{"compound": "Fe2NbGe2", "space_group": "Pbcm", "method": "PBE", "heat of formation [eV/atom]": -0.2}